Calculated properties

At the PBEsol on HSE06 geometries level, a Tc dopant on a Ga site in monoclinic Ga2O3 (charge state +2, S = 1, Ga site with 6 O neighbors at 2.00 Å on average, approximate C1 symmetry) shows a N↑ − N↓ summed over all Ga atoms of 0.08 electrons, a N↑ − N↓ summed over all O atoms of 0.47 electrons and a N↑ − N↓ summed over all Tc atoms of 1.45 electrons. At the ωB97M-V/SMD//B3LYP-D4 with 12 explicit outer waters level, [Ni(HO2)(H2O)5]²⁺ dissolved in water (octahedral, quartet, ligand bound by 1 O, protonated at O; ligand, in any protonation state: peroxide) (remark: a ligand is largely a radical, so the oxidation state is only formal) shows a total outer-water charge (IAO) of 0.58 e. According to ωB97M-V/C-PCM//B3LYP-D4, the aqueous cleavage of the Si-P bond of SiH2(OH)-PH2 (a cluster model of phosphorus-doped silicon) by acid hydrolysis with H3O⁺ (extra explicit H2O: 3, etchant: 1 mol/L, pathway: direct, no adduct) (remark: this method missed its lab check; the change with temperature is unreliable; probably too high, as the hydronium must stay beside the bond) has a log10 of the per-bond transition state theory rate in s⁻¹ at 80 °C in 1 M etchant of 0.5 and a log10 of the per-bond transition state theory rate in s⁻¹ at 160 °C in 1 M etchant of 1.1. According to HSE06 on r2SCAN geometries, an O atom (bonded to 2 In, 1 Ga and 1 Zn at 1.97 to 2.33 Å) in amorphous phase of In-Ga-Zn-O with 5:1:3 cation stoichiometry (defect-free quenched configuration #5) (remark: such values missed their lab check; a learned potential made the glass) has a NQCC C_Q for ¹⁷O of 2.40 MHz. At the r2SCAN level, an O atom (bonded to 4 In; 3.57 Å from the defect) at an O vacancy (charge +2; the missing O was bonded to 3 In; nearest metals In at 2.2 Å, In at 2.4 Å, In at 2.7 Å, Zn at 2.9 Å and In at 3.4 Å) in amorphous In-Zn oxide (In:Zn = 5:1) (remark: such values missed their lab check; a learned potential made the glass) shows a NQCC C_Q for ¹⁷O of 2.26 MHz and an asymmetry ηQ of the quadrupole coupling tensor of 0.87. At the harmonic transition-state theory on RPBE//rev-vdW-DF2 level, MoO2Cl2* → MoOCl2* + O* over Si-terminated tetragonal MoSi2(112) in the presence of 6.5 CH3 per nm² (1.24 nm² surface supercell) (remark: the layer has a lower arrangement that the search missed; the surface itself rearranges; the layer rearranges into a higher form than its reference, and a lower one may exist; may include a further rebuilding of the surface; may be too fast, as any rise to the separated fragments isn't counted) shows a log10 of the reactive uptake coefficient at 300 °C, excluding site blocking by the layer of -11.5. At the HSE06 on r2SCAN geometries level, an O atom (bonded to 2 In and 1 Ga; 2.82 Å from the defect) at an O vacancy holding two H (charge 0; as two H on metals; the missing O was bonded to 2 In and 2 Zn; nearest metals In at 2.2 Å, In at 2.2 Å, Zn at 2.4 Å, Zn at 3.1 Å and Zn at 3.1 Å) in amorphous phase of In-Ga-Zn-O with 2:1:3 cation stoichiometry (remark: such values missed their lab check; a learned potential made the glass) shows a NQCC C_Q for ¹⁷O of 3.99 MHz. At the rev-vdW-DF2 level, the band of the Si-O stretch of OH bonded to Si (mixed with the motion of the slab's own bonds; the higher in wavenumber of 2 such; 2 modes per cell) at the reacting site after the step Ru(chd)(CO)3 → Ru(chd)(CO)2* + CO (chd = 1,3-cyclohexadiene) on α-cristobalite SiO2(101) with 4.9 single silanols per nm² (1.6 nm² cell) (remark: such values missed their lab check in r2SCAN+rVV10; the product may have lower forms) shows an intensity-weighted mean harmonic frequency of 941 cm-1. According to optB88-vdW//rev-vdW-DF2, HCOO on Cp-precovered Rh(111) (1.3 Cp/nm²) (1.57 nm² surface supercell) (remark: the same calculation in rev-vdW-DF2 missed its lab check on clean surfaces; the clean surface's cell may differ in width) has a ΔE_ads relative to the clean surface (positive = weaker adsorption) of -0.14 eV. According to PBEsol on HSE06 geometries, Cu at an interstitial site neighboring a Sn dopant on a Hf site in m-HfO2 (charge +2, spin 1/2, about C1 symmetry, nucleus: O with 1 Cu at 1.90 Å and 3 Hf at 2.13 to 2.20 Å, 1.9 Å from the atom with the most spin) has a ¹⁷O isotropic hyperfine coupling constant of -25.7 MHz, an anisotropic ¹⁷O hyperfine coupling constant b (A∥ = a + 2b) of -18.4 MHz, a ¹⁷O NQCC of -3.64 MHz and a Voronoi spin population of the atom of 0.109 electrons. At the DD-PBE0 on HSE06 geometries level, a W dopant on a Hf site neighboring an Al dopant on a Zr site in ordered Hf0.5Zr0.5O2 in Pc (polar orthorhombic phase, Hf and Zr in alternate (001) planes, charge 0, spin 1/2, about C1 symmetry, nucleus: O with 1 W at 1.91 Å, 1 Hf at 2.23 Å and 1 Zr at 2.23 Å, 1.91 Å from the atom with the most spin) shows a ¹⁷O isotropic hyperfine coupling constant of 1.33 MHz, an anisotropic ¹⁷O hyperfine coupling constant b (A∥ = a + 2b) of -5.80 MHz, a ¹⁷O NQCC of 3.09 MHz and a Voronoi spin population of the atom of 0.033 electrons. According to PBEsol on r2SCAN geometries, Co_i in amorphous TeO2 (averaged over the lowest-energy site in each cell) (remark: not checked against measurements; a learned potential made the glass; charge or spin leaves the guest in some cells) has a (0/1-) thermodynamic transition level above the valence band edge of 2.38 eV.